First-principles data

[r2SCAN] (120)-oriented CuY3 surface (No. 62): workfunction = 2.91 eV